Simulation summary

w-aluminum nitride, Ti_{Al}–Zr_{Al} center, charge +1, spin 1/2, about Cs symmetry, nucleus: Al with 4 N at 1.87 to 1.90 Å, 2.96 Å from the atom with the most spin, mean of 2 alike by DD-PBE0 on HSE06 geometries => ²⁷Al C_Q 3.76 MHz, net spin within the atom's Voronoi cell 0.002 electrons